Calculated properties

pristine Ru(0001), Si atom (bonded to F and 3 C) of intact adsorbed SiMe3F, coverage 0.99 per nm² by PBEsol ΔSCF on r2SCAN+rVV10 geometries (remark: not checked against measurements; at best metastable, as a reacted form is lower; the hole is probably overscreened in this small cell) => core-level Si 2p3/2 binding-energy shift (relative to Si bonded to F and 3 C in gaseous SiMe3F, after adding the adsorbate-free surface's work function) -0.53 eV
non-crystalline SiO₂ carrying 4.1 OH per nm² of surface, Si atom (in C4H12NSi; bonded to N and 2 C, and to O of the surface) of the adsorbed product of the step O-H* + SiMe2(NMe2)2 → O-SiMe2(NMe2)* + HNMe2, coverage 0.69 per nm² by PBEsol ΔSCF on r2SCAN+rVV10 geometries (remark: not checked against measurements; one small patch, and a learned potential made the glass; the surface is metastable, as it has a lower form; the product may have lower forms) => silicon 2p3/2 binding energy minus that of silicon bonded to 2 nitrogen and 2 carbon atoms in gaseous SiMe2(NMe2)2 1.15 eV